{"formula": "a-InGaZnO4 at a low density of 5.53 g/cm³", "case": "H atom (neighbours Ga at 1.66 Å (which has 3 O), Zn at 1.75 Å (3 O); nearest O at 2.65 and 2.68 Å) at an O vacancy holding one H (charge 0; as H on metal; the missing O was bonded to 1 In, 1 Ga and 2 Zn; nearest metals Ga at 1.9 Å, Zn at 2.0 Å, In at 2.2 Å, Zn at 2.7 Å and Ga at 3.5 Å)", "xc": "r²SCAN", "remark": "not checked against measurements; a learned potential made the glass; it may ionize in a larger cell; this form is never the stable one in HSE06", "A_iso(¹H) [MHz]": 33.4, "smallest-magnitude eigenvalue of the ¹H hyperfine matrix [MHz]": 28.4, "principal value of A(¹H) with the second-largest magnitude [MHz]": 29.3, "strongest principal hyperfine coupling to the hydrogen-1 nucleus [MHz]": 42.3}